DFT results

As2CaRh2Y (space group #164); r2SCAN meta-GGA; CIELAB lightness L* 75; color coordinate a* 7; colour coordinate b* 0.00; CIELAB chroma 7
C22H26O4 (space group P-1); HSE06 hybrid DFT; calculated band-gap energy 3.60 eV
CsMo2O8Pr (space group #49); r2SCAN meta-GGA; hole effective mass along the c axis 1.3 m_0; hole effective mass along [100] 17 m_0
CaMg8Pd4 (space group #139); r2SCAN meta-GGA; unscreened Drude ħω_p 5.48 eV; lowest principal unscreened plasma frequency 4.27 eV; lowest bulk plasmon energy 10.30 eV; plasmonic figure of merit −ε′/ε″ at 633 nm 1.2; total solar absorptance of an opaque surface 24 %; daylight transmittance of a 10 nm film 38 %
Cr2Se2BrCl (space group Pmm2); r2SCAN+rVV10; Cr 3d orbital occupancy per atom 4.7; centroid of the occupied Cr 3d PDOS (E_VBM = 0) -2.17 eV; Se 4p orbital occupancy per atom 4.5; centroid of the occupied Se 4p PDOS (E_VBM = 0) -2.78 eV; Br 4p orbital occupancy per atom 5.4; centroid of the occupied Br 4p PDOS (E_VBM = 0) -2.73 eV
LiNaO3Rh (space group #12); r2SCAN meta-GGA; Rh 4d orbital occupancy per atom 7.0; rhodium 4d band centre (filled states only, Fermi level at zero) -3.38 eV; O 2p orbital occupancy per atom 5.0; oxygen 2p band centre (filled states only, Fermi level at zero) -3.71 eV
LuN2Y (space group #166); r2SCAN shifted to the HSE06 gap; static refractive index n(0) 2.94; electronic part of the relative permittivity (ε_el) 8.66; optical constant n at 589 nm 3.16; birefringence Δn at long wavelengths 0.006; birefringence Δn at 589 nm 0.008; energy at which direct absorption first reaches 1 per micrometre 1.57 eV
BiInTl (space group #187); r2SCAN+rVV10; formation enthalpy -0.01 eV/atom
C17H16O3 (space group #7); r2SCAN+rVV10; first-neighbor distance r(C–H) 1.08 angstrom; first-neighbor distance r(C–O) 1.36 angstrom; smallest carbon–carbon separation d_min 1.38 angstrom
scheelite-type ErO4V; r2SCAN shifted to the HSE06 gap (remark: 4f levels left out); energy at which direct absorption first reaches 1 per micrometre 4.44 eV; calculated absorption onset energy minus bandgap 0.17 eV; energy at which direct absorption first reaches 10 per micrometre 4.75 eV; direct absorption coefficient at 589 nm 0.00 per μm; ideal PCE at 0.5 μm absorber thickness (direct transitions only) 0.0 %
C17H40N8O10 (space group #5); r2SCAN+rVV10 shifted to the HSE06 gap; static refractive index n(0) 1.58; electronic part of the relative permittivity (ε_el) 2.51; optical constant n at 589 nm 1.60; birefringence Δn at long wavelengths 0.078; birefringence Δn at 589 nm 0.082; Abbe value 59
CuNi3P4Y2 (space group #115); r2SCAN meta-GGA; elastic shear modulus 63.1 GPa; tensile modulus 165 GPa; lateral contraction ratio ν 0.31; D_calc 6.22 g/cm3; B 144 GPa; universal anisotropy factor A_U 0.23